r2SCAN on HSE06 geometries gives a substitutional Mn impurity at the Zr site in monoclinic ZrO<sub>2</sub> (space group No. 14) (charge +1, spin 2, about C1 symmetry, nucleus: O with 1 Mn at 1.83 Å and 2 Zr at 2.13 to 2.20 Å, 1.83 Å from the atom with the most spin) a quadrupole coupling eQVzz/h of ¹⁷O of -3.46 MHz and a net spin on the atom (in its Voronoi cell) of 0.154 electrons.
r2SCAN+rVV10 gives SiH(NMe2)3 adsorbed on Ge(100)-(2×1), with one OH and one H on each dimer, and every OH on the same side of the row (coverage 0.78 per nm², reacted: SiC6H20N3O (with OH from the surface, unbound), 1 Si-H bond opened and 1 N-H bond formed) (remark: not checked against measurements; other products may be lower) a reactive adsorption energy from the gas (negative if exothermic) of -1.45 eV.